monoclinic B5BaKO9 (space group No. 14) by PBE0 → enthalpy of formation -2.7 eV atom⁻¹